Simulation summary

Crystal & Space group & System & Functional & Remark & Result \\
\hline
monoclinic Y15CoO16(O2)8 & Cm & - & r²SCAN & - & density 5.21 g/cm³; energy above competing phases 50 meV/atom; cohesive energy 6.34 eV/atom \\
tetragonal AgIn3Sb2Te2 & P-4m2 & interstitial Ni atom & the study of a defect (r2SCAN+rVV10, against HSE06's band edges) & - & defect's formation energy in mid-gap, under the growth that favours it 1.81 eV; interstitial's formation energy in mid-gap, from its element 1.19 eV \\
triclinic CuNiSe2 & P-1 & (1 0 1) face, treated as non-magnetic & RPBE & - & work function 5.18 eV \\
orthorhombic BiInTe & Pnma & - & r2SCAN+rVV10 & - & energy of formation -0.31 eV/atom \\
CaZrGe2O7 & C2 & - & r²SCAN & - & theoretical band gap 4.86 eV \\
β-Ga2O3 & C2/m & Mn on Ga's site & the study of a defect (r2SCAN, against HSE06's band edges) & - & defect's formation energy in mid-gap, under the growth that favours it -0.37 eV \\
monoclinic SrCuTe2 & P21/c & - & r²SCAN & - & volume 28.0 Å³/atom \\
triclinic MgNb4O10 & P1 & - & r²SCAN & - & net moment 0.00 μB/atom \\
Sc4SbTe3 & I4/mmm & (100) surface & r2SCAN+rVV10 & - & work function 3.27 eV \\
tetragonal Tl2SnSe5 & I4/mcm & (1 1 0) face & r2SCAN+rVV10 & may be polar & surface energy 0.48 J/m2 \\
cubic KRh4As12 & Im-3 & (1 1 0) face & r2SCAN+rVV10 & - & surface energy 1.22 J/m2 \\
tetragonal Th5C4F & I4/m & treated as non-magnetic & r²SCAN & - & energy of formation -0.92 eV/atom \\